DFT results

Formula, Symmetry, Case, Method, Result
CSi3, P-4m2, -, DFT (PBE), D(EF) 0.105 states/eV per atom
B2NSb, P3m1, +2% biaxial strain in the (0001) plane, DFT (PBE), D(EF) 0.233 states/eV per atom; elastic strain energy 7.057 meV/atom; mean biaxial stress (tension positive) 4.674 GPa
O6TiV3, R3, ε_biax = -0.5% in the (0001) plane, r2SCAN meta-GGA, D(EF) 0.676 states/eV per atom; spin polarisation of the electronic states near the Fermi level 6.88 %; max. atomic spin moment ms 1.526 μB
Mg7La, P4/mmm, +1% biaxial strain in the (001) plane, DFT (PBEsol), D(EF) 0.547 states/eV per atom; elastic strain energy 0.818 meV/atom; mean biaxial stress (tension positive) 0.501 GPa
CTi, P63/mmc, lattice parameters set to TiN values, DFT (PBE), D(EF) 0.250 states/eV per atom
AgNNa2, P4/mmm, -, DFT (PBEsol), D(EF) 0.270 states/eV per atom; average Fermi velocity 2.398 10⁵ m/s; isotropic shear modulus μ (Hill approximation) 17.27 GPa; isotropic Young's modulus in the Voigt–Reuss–Hill (VRH) scheme 44.79 GPa; single-crystal elastic constant C11 62.75 GPa; single-crystal elastic constant C12 4.94 GPa
Cu5NiSn2, Pmm2, -, DFT (PBEsol), D(EF) 0.349 states/eV per atom
SnGe, F-43m, -, DFT-LDA, D(EF) 0.076 states/eV per atom